{"compound": "La3FeSb", "space_group": "P4mm", "method": "HSE06", "remark": "without LO-TO splitting", "highest phonon wavenumber at q = 0 (without LO–TO splitting) [cm⁻¹]": 215}
{"compound": "NbCd2Ag", "space_group": "P4/mmm, #123", "method": "HSE06", "remark": "without LO-TO splitting", "highest phonon wavenumber at q = 0 (without LO–TO splitting) [cm⁻¹]": 180}